First-principles data

Calculations on hole carriers in antifluorite Na₂S (Fm3̄m, #225) with HSE06 + SOC yield a Seebeck coefficient at 300 K (doping 1e+18 per cm³) of 765 μV/K, a Seebeck coefficient at 300 K (doping 1e+19 per cm³) of 567 μV/K, a Seebeck coefficient at 300 K (doping 1e+20 per cm³) of 371 μV/K and a Seebeck coefficient at 300 K (doping 1e+21 per cm³) of 191 μV/K.

Calculations on conduction electrons in BaSb (P6̄2m, #189) with HSE06 + SOC yield a highest power factor over relaxation time (with a coefficient of at least 100 microvolt per K, 300 K) of 10 ×10¹⁰ W/(m K² s) and a highest power factor over relaxation time (with a coefficient of at least 100 microvolt per K, 600 K) of 44 ×10¹⁰ W/(m K² s).

With r2SCAN + SOC, we obtain for conduction electrons in 6H-RbZnF₃ a highest power factor over relaxation time (300 K) of 2.7 ×10¹⁰ W/(m K² s), a highest power factor over relaxation time (600 K) of 8.4 ×10¹⁰ W/(m K² s) and a highest power factor over relaxation time (900 K) of 15 ×10¹⁰ W/(m K² s).

Calculations on conduction electrons in SrHf(BO₃)₂ (R3̄, #148) with r2SCAN + SOC yield a Seebeck coefficient at 900 K (doping 1e+18 per cm³) of -790 μV/K, a Seebeck coefficient at 900 K (doping 1e+19 per cm³) of -592 μV/K, a Seebeck coefficient at 900 K (doping 1e+20 per cm³) of -394 μV/K and a Seebeck coefficient at 900 K (doping 1e+21 per cm³) of -198 μV/K.